Within r²SCAN, a periodically ordered alloy containing 1 Fe_Ga per 8 Ga lattice sites in GaN (gallium nitride) in #186 (wurtzite, charge-neutral Ga7FeN8 supercell, space group P3m1, uniaxial tension along [0001], other stress components relaxed) is found to have a length of the most stretched Ga–N bond at 0% tensile strain of 1.957 Å, a length of the most stretched Ga–N bond at 1% tensile strain of 1.967 Å, a length of the most stretched Ga–N bond at 2.5% tensile strain of 1.984 Å, a length of the most stretched Ga–N bond at 5% tensile strain of 2.019 Å, a length of the most stretched Ga–N bond at 7.5% tensile strain of 2.063 Å and a length of the most stretched Ga–N bond at 10% tensile strain of 2.118 Å.